Computed values

Q: What does DFT-PBEsol give for cubic BaF2?
A: The bulk modulus K is 62 GPa.
When it is measured, the bulk modulus is 58.4 GPa.

Task: estimate the DFT-HSE06 result for GaN2Sc in P3m1, No. 156.
Answer: calculated minimum direct band gap 3.614 eV

Q: What does DFT (LDA) give for Sc2SN in P4/mmm?
A: The average volume per atom is 13.8 A^3/atom.

Task: estimate the DFT-PBE result for antifluorite K2Te.
Answer: calculated band-gap energy 2.18 eV